Computed values

Task: estimate the r2SCAN+D3(BJ) result for the (11-20) facet of InAl3P3Sb [R3m] (8.1 Å thick).
Answer: ionization potential 5.39 eV

Task: estimate the HSE12 result for the (010) surface of SrPS4 [P-1] (12.7 Å film).
Answer: ionization potential 7.35 eV

Q: What does rVV10 give for a freestanding sheet of HfSn2S3Se3 [R3] (2-layer) (remark: doubtful)?
A: The ionization potential is 5.98 eV.

Task: estimate the rev-vdW-DF2 result for the (100) facet of In2Ga3As2Sb3 [Imm2] (8.6 Å thick).
Answer: ionization potential 4.51 eV

Q: What does r²SCAN give for the (010) facet of Pb2SnS3 [Pmmn] (12.4 Å thick)?
A: The ionization potential is 4.33 eV.

Q: What does N12-SX give for the (0001) surface of Cs2CeCl6 [P-3m1] (12.0 Å film)?
A: The ionization potential is 7.79 eV.

Task: estimate the LDA result for a freestanding sheet of InS [R-3m] (4-layer).
Answer: ionization potential 6.09 eV

Task: estimate the HISS result for a neutral Sb-on-Te antisite (Sb_{Te}) (6-fold site) in a sheet of Bi2Sb2Se3Te3 (simulation box of 20 atoms).
Answer: ionization potential 5.63 eV

Task: estimate the optPBE-vdW result for the (10-10) surface of Ca3STe2 [P63/mmc] (3.7 Å film).
Answer: ionization potential 3.86 eV

Task: estimate the SG4 result for the (010) surface of MgHgZnS3 [Imm2] (4.0 Å film).
Answer: ionization potential 5.79 eV

Q: What does PBEsol+D3(BJ) give for the (110) surface of thortveitite-type Ca2As2O7 [C2/m] (11.1 Å film) (remark: doubtful: the cells may differ in a second way, such as a distortion that only some of them made, so their differences needn't come from the stated change)?
A: The ionization potential is 6.48 eV.

Q: What does r²SCAN give for the (001) surface of ScSe2 [C2/m] (15.7 Å film)?
A: The ionization potential is 5.36 eV.

Task: estimate the HSE03 result for a neutral Al-on-Ga antisite (Al_{Ga}) in a sheet of GaAlSe3 (simulation box of 30 atoms) (remark: doubtful).
Answer: ionization potential 6.87 eV

Q: What does WC give for the (001) facet of LiCaSb [Pnma] (4.1 Å thick)?
A: The ionization potential is 2.99 eV.

Task: estimate the r2SCAN+rVV10 result for the (100) facet of Rb2MgHF3 [Immm] (8.1 Å thick).
Answer: ionization potential 4.57 eV

Task: estimate the TASK result for the (11-20) facet of Cd4HgS2Se3 [R3m] (6.4 Å thick).
Answer: ionization potential 5.82 eV

Task: estimate the HSE06 result for the (100) facet of Zn4O3S [I-42m] (11.9 Å thick).
Answer: ionization potential 5.05 eV

Q: What does PBEsol+D3 give for the (010) facet of Cd2Zn3Se2Te3 [Cm] (8.6 Å thick)?
A: The ionization potential is 5.38 eV.

Task: estimate the r2SCAN+D3(BJ)-ATM result for the (11-20) facet of MgBiO3 [R-3] (8.4 Å thick).
Answer: ionization potential 6.19 eV

Task: estimate the HSE06 result for the (100) facet of SrAgTeF [P4/nmm] (4.3 Å thick).
Answer: ionization potential 4.38 eV

Q: What does rVV10 give for a freestanding sheet of InTaOBr4 [C2] (1L)?
A: The ionization potential is 6.25 eV.

Task: estimate the rMS-RPBEl result for the (110) facet of Pd3Zn2O8 [C2/m] (10.0 Å thick).
Answer: ionization potential 6.15 eV

Task: estimate the LDA result for the (0001) facet of hexagonal K3Bi [P63/mmc] (16.3 Å thick).
Answer: ionization potential 1.75 eV

Task: estimate the PBEsol result for the (010) facet of Pb5CdSe6 [C2/m] (12.8 Å thick).
Answer: ionization potential 4.62 eV